Computed values

compound; space group; case; theory; remark; surface energy [J/m²]
ordered Hf0.25Zr0.75O2(102) surface; P-1, #2; -; r2SCAN; -; 1.5
ZnGe4(NH3)2S9; I212121; (101) surface; r2SCAN; perhaps lowered by a distortion; 0.2